Computed values

According to r²SCAN, cubic SrTiO3 (space group Pm-3m) (at 7.5 GPa) (remark: doubtful) has a direction-averaged hole mass m_h (harmonic mean) of 1.154 m_0.